[HISS] LiVF6 (C2/m): theoretical band gap = 5.83 eV
[r2SCAN+rVV10] Ba4BiOP (I4mm), (100) slab, 5.1 Å film: theoretical band gap = 0.73 eV